r²SCAN predicts that Ta3Mo(100) in I4/mmm, #139 (6.9 Å film) has a work function Φ of 4.8 eV.
r²SCAN predicts that RuCo3Cu4Au in Imm2, #44 has a Co–neighbour distance averaged over the 12 closest atoms of 2.584 Å.